DFT results

europium aluminum germanide EuAl$_{2}$Ge$_{2}$ (P-3m1); r²SCAN+rVV10; formation energy -0.52 eV/atom
Np2NiC2 (I4/mmm); DFT-r2SCAN; formation energy -0.26 eV/atom
barium osmium silicide BaOsSi (P4/nmm); DFT-PBE; formation energy -0.38 eV/atom
iron gallium aluminum boride Fe$_{3}$GaAlB$_{3}$ (Pmma); DFT-r2SCAN; formation energy -0.23 eV/atom
ErNi₂Sn₂ (P2₁/m, #11); DFT-r2SCAN; formation energy -0.47 eV/atom
rock-salt CoO; r²SCAN+U; formation energy -1.23 eV/atom [lab value: formation enthalpy = -237.9 kJ/mol]
PrRh₆Ge₄ (P-6m2, #187); DFT-r2SCAN; formation energy -0.77 eV/atom
intermetallic ErYIr$_{2}$ (Fm-3m); DFT-r2SCAN; formation energy -0.93 eV/atom
LuCoGe3 (Cmmm); DFT-r2SCAN; formation energy -0.43 eV/atom
BCGd (P-6m2); DFT-r2SCAN; formation energy -0.30 eV/atom
ScSeS (Immm); DFT-PBE; formation energy -1.46 eV/atom
barium iron chromium oxide Ba$_{2}$FeCrO$_{8}$ (P2$_{1}$/m); DFT-r2SCAN; formation energy -2.24 eV/atom